| Formula | Case | Functional | Remark | Layer-projected DOS at the Fermi energy, cation layer 1 [per eV per cation] | Layer-projected DOS at the Fermi energy, cation layer 2 [per eV per cation] | Layer-projected DOS at the Fermi energy, cation layer 3 [per eV per cation] | Layer-projected DOS at the Fermi energy, cation layer 4 [per eV per cation] | Layer-projected DOS at the Fermi energy, cation layer 5 [per eV per cation] | Layer-projected DOS at the Fermi energy, cation layer 6 [per eV per cation] |
|---|---|---|---|---|---|---|---|---|---|
| short-circuited Pt(001)/BaTiO3(001)/Pt(001) capacitor with a tetragonal P4mm film | 17 cation planes thick, ending in TiO2, fcc Pt strained to fit the film, abrupt single-domain model, planes counted from the interface that the polarization points away from | r2SCAN+rVV10 | not checked against measurements | 0.12 | 0.0080 | 0.012 | 0.00024 | 0.0015 | 3e-05 |
| polar o-phase (Pca21) HfO2 (111) layer between two grounded Ir (111) contacts | 6 cation planes thick, fcc Ir strained to fit the film, abrupt single-domain model, polarization counted from cubic fluorite, planes counted from the interface that the polarization points away from | r2SCAN+rVV10 | not checked against measurements | 0.060 | 0.0033 | 0.00019 | 0.00021 | 0.0040 | 0.078 |